Calculations on aqueous [Ca(C5H7O2)(H2O)5]⁺ (pentagonal bipyramidal, singlet, ligand bound by 2 carbonyl O; ligand, in any protonation state: acetylacetonate) with B3LYP-D4/C-PCM with no outer waters yield a bond length from Ca to the ligand's carbonyl O of 2.331 Å, a shortest bond length from Ca to water of 2.412 Å and a longest bond length from Ca to water of 2.463 Å.